Computed values

## GaAl2PAs2 (space group #71)
GGA-PBEsol results
incompressibility: 92 GPa

## Ca2IrCdC (space group #123)
PET-OMat-S (machine-learned potential) results
incompressibility: 74 GPa

## Al3N2P (space group P3m1)
BEEF-vdW results
incompressibility: 125 GPa

## CdHe2HfF6 (space group Fm-3m)
HSE results
incompressibility: 70 GPa

## Sr2Si3GeO10 (space group #2)
MACE-MPA-0 (machine-learned potential) results
incompressibility: 141 GPa

## Ca4PBiO (space group I4mm)
SevenNet-0 (machine-learned potential) results
incompressibility: 48 GPa

## Zr3Pt (space group #223)
HSE03 results
incompressibility: 139 GPa

## AgCu2AsS4 (space group Pmn21)
GGA-PBEsol results
incompressibility: 78 GPa